Computed values

HgK2Te2 (C2/m, monoclinic) / PBEsol+D3 / computed E_g: 1.54 eV